| Compound | Space group | System | Functional | Remark | Net moment [μB per atom] | lab value |
|---|---|---|---|---|---|---|
| Ba2LaRuO6 | R-3, rhombohedral | - | HLE17 | not the ground state | 0.30 | - |
| NbVCl6 | I4/mmm, tetragonal | - | OFR2 | not the ground state | 0.00 | - |
| SmBi2O4Cl | P4/mmm | - | PBEsol | - | 0.62 | - |
| Ta2VC | P63/mmc, hexagonal | on the lattice of Ta2AlC | rev-vdW-DF2 | - | 0.12 | - |
| EuOH | R-3m, rhombohedral | -4.5% biaxial strain in the (0001) plane | PBEsol | - | 2.00 | - |
| HfNiZn2 | F-43m, cubic | on the lattice of HfPdZn2 | TM | - | 0.00 | - |
| Na2LiFe3O6 | C2/m | - | LAK | - | 1.25 | - |
| Gd3RbTl2S6 | C2/m, monoclinic | - | HSE06 | - | 1.75 | - |
| CoCu2In2 | P3m1, trigonal | at 16 GPa | PBEsol+SOC | - | 0.00 | - |
| CoPt7 | Fm-3m | - | LDA | doubtful | 0.44 | - |
| SrCoF6 | R-3m, rhombohedral | - | HSE06 | doubtful: a missing or small moment may come from starting with too little spin, or none | 0.12 | - |
| MnCo2Al4 | R-3m, rhombohedral | - | PBEsol | not the ground state | 0.44 | - |
| RhCu | P4/mmm, tetragonal | - | r2SCAN | - | 0.50 | - |
| La2CrCoO6 | R-3, rhombohedral | - | HSE06 | - | 0.70 | - |
| LaMn2Ge2N | Cmmm, orthorhombic | - | LDA | - | 0.00 | - |
| Co4Ni | Immm, orthorhombic | +1.2% biaxial strain in the (100) plane | HSE06 | - | 1.76 | - |
| FeIr5 | Cmmm | - | TPSS | - | 0.00 | - |
| TiO3 | R-3c, rhombohedral | on the lattice of IrO3 | PBEsol | - | 0.50 | - |
| HfRuFeAl | F-43m, cubic | - | PBEsol | - | 0.19 | - |
| Co5Al4Ge | P4/mmm, tetragonal | +1% uniaxial strain along [001] | BEEF-vdW | - | 0.14 | - |
| VMn3Ga2C2 | P3m1, trigonal | - | OFR2 | - | 0.90 | - |
| Heusler MnCo2Si | Fm-3m | +3% biaxial strain in the (110) plane | r2SCAN | - | 1.25 | unstrained MnCo2Si (full-Heusler, Fm-3m): saturation moment per atom 1.27 μB (bulk) |
| HfTaMn2 | P4/mmm, tetragonal | - | r2SCAN-L | - | 0.13 | - |
| MnCo2Sn3 | Cmmm, orthorhombic | +2% biaxial strain in the (100) plane, other dimensions held | HSE06 | doubtful: it relaxed to a cell whose proportions differ from the given one's by over 8% | 1.22 | - |
| ZrCoNiSi2 | I-4m2, tetragonal | +1% uniaxial strain along [001] | HSE06 | - | 0.33 | - |
| Hf5Co3 | P4/mmm, tetragonal | - | SCAN | - | 0.44 | - |
| Fe4Al3Ge | Im-3m, cubic | - | HSE06 | - | 0.34 | - |
| CrZrCN | R3m | - | rSCAN | not the ground state | 0.68 | - |
| CdVAlO4 | Imma, orthorhombic | - | r2SCAN | - | 0.29 | - |
| CaMnSn | P4/nmm, tetragonal | - | PBEsol+SOC | - | 0.00 | - |
| MoN2F4 | P-1 | at 4 GPa | HSE06 | - | 0.29 | - |
| Li2AuCoO4 | Pm, monoclinic | - | LDA | - | 0.00 | - |